| Crystal | Symmetry | Method | Result |
|---|---|---|---|
| Ta₄WGeC₄ | P-6m2, #187 | r²SCAN | ρ_calc 14.10 g/cm3; energy relative to competing phases 105 meV/atom; E_coh per atom 7.86 eV per atom; density of states at the Fermi energy 0.37 per eV per atom |
| FeTlAs (iron thallium arsenide) | Cmme, #67 | r2SCAN+rVV10 | largest local moment 2.84 μ_B; magnetization 0.00 T; abs(P(EF)) 0.0 %; min(E_non-FM) − EFM -211.5 meV per magnetic atom |
| TaSF₂ | P4/mmm, #123 | GGA-PBE | rigidity modulus 45 GPa; Young's modulus 119 GPa |
| Cs2CrTiCl6 | P21/c | r2SCAN+U | E_form -1.95 eV per atom |